* Si(110) surface with all other sites capped by H, band of the Ge-Cl stretch of Cl bonded to Ge (one mode per cell) at the reacting site after the step SiH2Cl2(g) → SiH2Cl* + Cl* (at two bonded surface atoms (bare Ge and bare Ge)), 1.3 nm² supercell: DFT-PBEsol (remark: not checked against measurements; the product may have lower forms; less sure, as it couples to atoms that were held) I$_{IR}$ per cell (E ⊥ surface) 2.0 km/mol
* InMe3 adsorbed on bare anatase TiO2(001), non-dissociative adsorption, θ = 0.78 nm⁻²: ωB97M-V//r2SCAN+rVV10 (remark: not checked against measurements; partly dissociated, with a bond stretched by over 18%; the real surface's reconstruction is left out; the surface is metastable, as it has a lower form; at best metastable, as a reacted form is lower in r2SCAN+rVV10; a bond of the surface opens) ΔE$_{ads}$ (negative means binding) -1.85 eV
* fluorinated monoclinic HfO2(-111), with 18.3 F per nm², reaction Hf* + 4 F* + 4 HCl(g) → Hf vacancy + HfCl4(g) + 4 HF(g) at a top Hf atom (originally bonded to 6 F; already out on the surface, 6.3 Å from its lattice site), in a rebuilt form of the surface, 1.31 nm² cell: rev-vdW-DF2//r2SCAN+rVV10 (remark: r2SCAN+rVV10 missed its lab check on which materials etch; the surface has many rebuilt forms, and lower ones may exist; the surface is metastable, as it has a lower form) ΔE$_{overall}$ per atom removed 2.85 eV
* Ga-Zn-O in the amorphous phase (Ga:Zn at. ratio 2:1), O atom (of a hydroxyl; neighbours Zn at 1.91 Å (which has 4 O), Ga at 2.03 Å (5 O); H at 0.974 Å; 0.97 Å from the defect) at interstitial H (charge +1; as a hydroxyl; nearest metals Zn at 2.4 Å, Zn at 2.5 Å, Ga at 2.6 Å, Zn at 2.7 Å and Ga at 3.0 Å): DFT-r2SCAN (remark: not checked against measurements; a learned potential made the glass; includes a lasting rearrangement of the glass; without the cell's charged background, about 0.2 eV higher per unit of positive charge; with the core hole its sign may differ) initial-state chemical shift of the O 1s binding energy from its mean in the defect-free film 0.41 eV, initial-state chemical shift of the O 1s XPS binding energy from the same atom's defect-free value 0.89 eV
* non-crystalline InGaZnO$_{4}$ carrying 6.9 OH per nm² of surface, surface O atom (bonded to H and In; accepting an H bond from F; 0.2 Å above the adsorbate-free surface's top heavy atom) beside intact adsorbed HF, coverage = 0.86/nm2: r2SCAN+rVV10 (remark: one small patch, and a learned potential made the glass; the surface is metastable, as it has a lower form; at best metastable, as a reacted form is lower; a bond of the surface opens) oxygen–hydrogen bond length 0.97 angstrom, oxygen–indium bond length 2.09 angstrom, hydrogen-bond distance to the H of the donor F–H group 1.30 angstrom
* 2H-tungsten disulfide, ($\mathrm{H_{i}}$ + $\mathrm{Ta_{W}}$) complex, 2H polytype, at the measured lattice, charge 0, atom: S with 2 W at 2.41 Å and 1 Ta at 2.42 Å, 2.4 Å from the defect: PBEsol ΔSCF on r2SCAN geometries (remark: such values missed their lab check, which had only other elements) ΔBE(S 2p) vs. defect-free bulk -0.24 eV
* β-ZrF$_{4}$(100) bearing one additional ZrF$_{4}$ unit, added Zr atom (originally bonded to 6 F) carrying 3 OH (the surface has 3 F fewer), surface unit cell of 1.54 nm²: r2SCAN+rVV10 Bader charge on Zr 2.81 e, net Bader charge of all ligands -1.89 e, displacement of the Zr atom away from the surface -0.35 angstrom, minimum Zr-surface bond length 2.01 angstrom, remaining back-bond count of the Zr atom to the surface 3
* amorphous In-Zn oxide (In:Zn = 1:5), In atom (with a share of the trapped electrons; neighbours O at 2.06, 2.15 and 2.33 Å; nearest metal Zn at 2.61 Å; 5.18 Å from the defect) at interstitial H (charge -1; as a hydroxyl; nearest metals Zn at 2.3 Å, Zn at 2.3 Å, Zn at 2.5 Å, Zn at 2.5 Å and In at 2.6 Å): HSE06 ΔSCF on r2SCAN geometries (remark: not checked against measurements; a learned potential made the glass; it may ionize in a larger cell; metals trap two of the electrons, and in HSE06 such forms are almost never as stable as charge +1; without the cell's charged background, about 0.2 eV higher per unit of positive charge) indium 3d core-level binding energy minus its mean value in the film without defects -0.68 eV
* gaseous Ti(SiF2CH3)(CH3)Cp2: ωB97X-D3(BJ) permanent electric dipole moment (μ) 4.56 D
* polar orthorhombic (Pca21) ZrO2 with La on 6.25% of the cation sites and compensating vacancies on 1.56% of the O sites, clamped to the polar phase's (001) plane at +2% biaxial strain, in its own lowest orientation, one quasi-random Zr30La2O63 cell: HSE06 on r2SCAN+rVV10 geometries (remark: not checked against measurements) energy relative to the polar o-phase (Pca2_1) film -14.4 meV per formula unit
* hydrogen loss from adsorbed (CH₃)₂NNH₂ ((CH₃)₂NNH₂* → CH₃N(CH₂)NH₂* + H*) on the Rh(111) slab carrying 1.9 preadsorbed C5H4Me groups per nm², surface cell area 1.57 nm²: optB88-vdW//rev-vdW-DF2 (remark: the same calculation in rev-vdW-DF2 missed its lab check on clean surfaces' barriers; any barrier to entering the layer is left out) transition-state energy relative to the gas-phase reactant -0.54 eV
* FeF$_{3}$(01$\bar{1}$2) at its fivefold site, reaction Fe* + 3 F* + 3 Hacac(g) → Fe vacancy + Fe(acac)3(g) + 3 HF(g) at a top Fe atom (originally bonded to 5 F), surface unit cell of 1.33 nm²: HSE06-D3(BJ)//r2SCAN+rVV10 (remark: r2SCAN+rVV10 missed its lab check on which materials etch; another spin state is close in energy) ΔE$_{overall}$ per atom removed 3.22 eV
* bare Pt(111) facet, reaction Pt(MeCp)Me3 → Pt(MeCp)Me2* + Me* (dissociative adsorption), surface cell area 1.07 nm²: r2SCAN+rVV10 (remark: this method missed its lab check on barriers; a higher saddle may lie on the way; crowded by its periodic images; its electronic state is in doubt) TS energy vs. separated reactants -2.02 eV, energy barrier of the reverse step 0.63 eV
* V_Ga near the Al$_{2}$SiO$_{5}$/GaN(0001) interface, depth 3.5 Å in the GaN, Ga-polar (0001) face against Al$_{2}$SiO$_{5}$, interface 1: DFT-HSE06 (remark: one site in one model; shallow levels aren't counted; the defect moves or rebonds away from this site; includes a wider rearrangement of the stack) thermodynamically stable charge state for E$_{F}$ at the GaN valence band maximum 4 e, stable charge state for the Fermi level at the GaN conduction band minimum -3 e
* NiAl (nickel monoaluminide) in Pm$\bar{3}$m, dissolved Sb, Δμ$_{i}$ ≤ 0 and vacancy E$_{f}$ ≥ 0 as the only bounds on the rich limits, no limits from other compounds: optB86b-vdW on r2SCAN geometries (remark: the same calculation in r2SCAN missed its lab check; may not be converged with the cell's size; this route is in doubt) equilibrium activation energy for diffusion by the Ni vacancy mechanism, relative to its most stable site (Ni-rich limit) 6.10 eV, equilibrium E$_{a}$ for Ni-vacancy-assisted diffusion from the ground-state site, Al-rich 2.91 eV
* polar orthorhombic (Pca21) HfO2 with In on 6.25% of the cation sites and compensating vacancies on 1.56% of the O sites, (111) film at +2% biaxial strain, one quasi-random Hf30In2O63 cell, uniform polarization reversal through the tetragonal structure: r2SCAN+rVV10 (remark: not checked against measurements; the tetragonal structure is distorted) polarisation switching barrier 50.9 meV per formula unit, end-point energy difference of the switching path (final minus initial) at fixed dopant arrangement -6.8 meV per formula unit, ferroelectric polarization P$_{s}$ along c, half of the total reversal 2P_s 45.5 μC cm⁻², spontaneous polarisation normal to the film surface, P$_{s}$,⊥ 25.9 μC cm⁻²
* BiSbTe$_{3}$ in P2/m, $\mathrm{P_{Te}}$ defect, ordered alloy, 2n site, 1 Sb + 2 Bi nearest neighbours at a mean 3.04 Å, elemental reservoirs: rev-vdW-DF2 with HSE06 band edges (remark: an unsure finite-size correction; not checked against measurements) defect formation energy E^f for a mid-gap Fermi level 0.80 eV, ground-state defect charge for E$_{F}$ − E$_{V}$ = E$_{g}$/2 -1 e
* the reaction Si3H8* → SiH3SiHSiH3* + H* on Ni/Si-terminated NiSi(111) precovered with 1.9 dmap per nm², 1.54 nm² cell, dmap: 1-dimethylamino-2-propoxide: optB88-vdW//rev-vdW-DF2 (remark: the same calculation in rev-vdW-DF2 missed its lab check on clean surfaces' barriers; the layer rearranges into a lower form than its reference; the layer has a lower arrangement that the search missed) reverse E$_{a}$ relative to isolated adsorbed products 1.08 eV
* In-Ga-O in the amorphous phase (In:Ga at. ratio 2:1), In atom (bonded to 6 O; 3.40 Å from the defect) at interstitial H (charge -1; as H on metal; nearest metals Ga at 1.5 Å, In at 2.5 Å, Ga at 2.6 Å, Ga at 3.1 Å and In at 3.4 Å): DFT-r2SCAN (remark: such values missed their lab check, which had only other elements; a learned potential made the glass; usually not the lowest form at this charge; includes a lasting rearrangement of the glass; the sign means little, as η is near 1) ¹¹⁵In nuclear quadrupole coupling constant (C_Q) 233 MHz, η$_{Q}$ 0.97
* GaAs (F-43m) with a substitutional hafnium concentration of 1.4×10²¹ cm⁻³ (6.25% of the gallium sublattice), ordered neutral dopants, r2SCAN lattice parameters of the pristine host, site symmetry -43m: DFT-r2SCAN (remark: not checked against measurements) mean radius R$_{1}$ of the first coordination shell of Hf 2.565 angstrom, off-centre displacement of hafnium 0.00 angstrom, net magnetic moment per dopant 0.91 Bohr magnetons, mean undoped-host bond length at the substitution site 2.454 angstrom
* AlN(0001), with three F for every four top Al atoms, surface Al atom (bonded to 3 N, and to N of the adsorbate; 1.8 Å below the adsorbate-free surface's top heavy atom) beside intact adsorbed NH3, coverage 1.00 per nm²: r2SCAN on r2SCAN+rVV10 geometries (remark: the slab has an unscreened polarization field; a bond of the surface opens) ground-state Bader charge of Al 2.41 e, Bader charge on Al in the core-hole state, including the charge of the hole 2.70 e
* a single Au adatom on Al(111) under 1.5% of biaxial compression: transition-state theory on r2SCAN+rVV10 (remark: not checked against measurements) adatom hop rate per path along the easy diffusion direction at 25 °C 9.4e+09 s⁻¹, adatom hop rate per path along the easy diffusion direction at 100 °C 2.6e+10 s⁻¹
* zircon-type ZrSiO$_{4}$, $\mathrm{V_{Zr}}$ defect, spin-polarized, total moment 1 μB at charge state -1 and 0 μB at charge state -2: DFT-HSE06 (remark: one charge is never the lowest (negative U)) (1-/2-) CTL above the VBM 1.48 eV, (1-/2-) CTL below the CBM 4.97 eV
* amorphous oxide with a metal composition of In:Ga:Zn = 3:2:1, O atom (bonded to 2 In and 1 Ga; 2.57 Å from the defect) at interstitial H (charge -1; as H on metal; nearest metals Zn at 1.7 Å, In at 2.0 Å, Ga at 3.0 Å, In at 3.3 Å and Zn at 3.4 Å): DFT-r2SCAN (remark: such values missed their lab check; a learned potential made the glass; usually not the lowest form at this charge; includes a lasting rearrangement of the glass) ¹⁷O quadrupolar coupling constant C_Q 5.45 MHz, η$_{Q}$ 0.41
* SiH$_{2}$I$_{2}$* → SiH$_{2}$I* + I* on Br-precovered, Si-terminated tetragonal MoSi$_{2}$(112) (6.5 Br/nm²), 1.24 nm² surface supercell: RPBE//rev-vdW-DF2 (remark: the surface itself rearranges; the layer has a lower arrangement that the search missed; the barrier may be too high, as the path starts above the reactants' lowest state; the layer rearranges into a higher form than its reference, and a lower one may exist; the reactant is unbound in this method, so this means little) forward activation barrier from the adsorbed reactant 3.26 eV
* H$_{3}$O⁺-assisted cleavage of the Ga–O bond by HF in water for the Ga(OH)$_{2}$(H$_{2}$O)-OGa(OH)$_{2}$(H$_{2}$O) cluster model of Ga$_{2}$O$_{3}$, reactants plus 3 explicit H2O, preformed etchant complex conc. 1 M, incoming group attaches to the metal first: ωB97M-V/C-PCM//B3LYP-D4 (remark: this method missed its lab check; includes the metal's uptake of water; the metal may hold too few waters; forms with a further bridge, which can be much lower, were left out) reactant-complex free energy at 25 °C, referenced to the free reactants -63.7 kJ/mol, relative Gibbs energy of TS1 (Ga-F formation, 25 °C, separated reactants taken as zero) -46.7 kJ/mol, G$_{rel}$ of the product complex (25 °C, reference: infinitely separated reactants) -88.0 kJ/mol
* amorphous In-Ga-Zn oxide (In:Ga:Zn = 2:3:1), O atom (bonded to 1 In, 2 Ga and 1 Zn at 1.87 to 2.20 Å), defect-free, quenched sample 8: r2SCAN with semicore states (remark: such values missed their lab check; a learned potential made the glass) ¹⁷O quadrupolar coupling constant C_Q 3.16 MHz
* In-Ga-O in the amorphous phase (In:Ga at. ratio 1:5), O atom (bonded to 3 Ga at 1.85 to 1.93 Å) (the higher in coupling of 2 such), pristine, quenched model 8: r2SCAN with semicore states (remark: such values missed their lab check; a learned potential made the glass) ¹⁷O quadrupolar coupling constant C_Q 6.00 MHz
* SiH2Cl2 adsorbed on Co/Si-terminated CoSi(100) precovered with 1.9 (EtCp) per nm², 1.56 nm² cell: rev-vdW-DF2 (remark: it may split as it lands) shortest Si–Co bond length between adsorbate and surface 2.19 angstrom, shortest H–Co bond length between adsorbate and surface 1.53 angstrom, shortest Cl–Co bond length between adsorbate and surface 2.38 angstrom, max. Cl-Si bond length (adsorbate) 2.29 angstrom, max. Si-H bond length (adsorbate) 1.87 angstrom
* 2H-MoS2 (P63/mmc) with Os on 4.17% of the Mo sites (7.7×10²⁰ cm⁻³), bulk layered crystal, periodic array of neutral dopants, at the undoped r2SCAN+rVV10 lattice, site symmetry mm2, no spin-orbit coupling: HSE06 on r2SCAN+rVV10 geometries (remark: not checked against measurements) energy shift on doping of the lowest component of the split conduction band minimum -0.184 eV, spectral weight (split conduction band edge, lowest level) 22 %, ΔE of the second-lowest split CBM level (doped minus undoped) -0.008 eV, spectral weight of the second-lowest level of the split conduction band edge 62 %, 3rd-lowest CBM sublevel shift (doped minus undoped) 0.276 eV, spectral weight of the third-lowest level of the split bottom of the conduction band 8 %
* 4H-SiC in P63mc, C on Si's site next to Sc on Si's site, 4H polytype, charge 0, spin 1/2, on the hexagonal site of Si and the quasi-cubic site of Si, about Cs symmetry, nucleus: C with 1 C at 1.41 Å, 2 Si at 1.91 Å and 1 Sc at 2.23 Å, 3.31 Å from the atom with the most spin: r2SCAN on HSE06 geometries spin density integrated over the atom's Voronoi cell 0.059 electrons
* the aqueous cleavage of the Ti-O bond of Ti(OH)2F-OTi(OH)3 (a cluster model of TiO2) by water, 3 further explicit waters, in pure water, hydrolysis: ωB97M-V/SMD//B3LYP-D4 (remark: this method missed its lab check; the change with temperature is unreliable; the metal has fewer neighbors than in many solids, so may react far more easily than its film; the metal may hold too few waters; ωB97M-V's barriers on metals are below measured ones; forms with a further bridge, which can be much lower, were left out) ΔG‡ at 80 °C (maximum rise in G from the reactants or any prior minimum) 42.9 kJ/mol, per-bond log10 TST rate (rate in s⁻¹) in water alone at T = 80 °C 6.5, ΔG‡ at 160 °C (maximum rise in G from the reactants or any prior minimum) 51.1 kJ/mol, per-bond log10 TST rate (rate in s⁻¹) in water alone at T = 160 °C 6.8